DFT results

| Crystal | Symmetry | Theory | Remark | Result |
|---|---|---|---|---|
| monoclinic BiSbSeTe2 | Pm | r2SCAN+D3(BJ) | doubtful: it includes the strain energy of another functional's geometry | formation energy per atom -0.24 eV atom⁻¹ |
| ZnCd2WN4 | Pc | PET-OMat-S (machine-learned potential) | - | G_Hill 42.49 GPa; E_Hill 113.9 GPa; maximum phonon frequency at Γ (simulation cell) 860.8 cm-1; formation energy referenced to the Pmn21 phases of Zn3WN4 and Cd3WN4 1.517 meV per atom; Hill-averaged Poisson ratio 0.340; longitudinal sound speed in the polycrystalline material 4.835 km/s |